Calculations on a Bi-on-As substitution in gallium(III) arsenide (charge state 0, 1×10²⁰ defects per cm³) with HSE06 (partly with r²SCAN force constants) + T-matrix and Boltzmann transport (remark: the same calculation in r2SCAN missed its lab check) yield a mean phonon-defect scattering rate τ⁻¹ at a frequency of 0.5 THz of 0.047 ns⁻¹, a mean phonon-defect scattering rate τ⁻¹ at a frequency of 1 THz of 1.4 ns⁻¹, a mean phonon-defect scattering rate τ⁻¹ at a frequency of 1.5 THz of 61 ns⁻¹, a mean phonon-defect scattering rate τ⁻¹ at a frequency of 2 THz of 60 ns⁻¹, a mean phonon-defect scattering rate τ⁻¹ at a frequency of 3 THz of 38 ns⁻¹ and a mean phonon-defect scattering rate τ⁻¹ at a frequency of 4 THz of 8.7 ns⁻¹.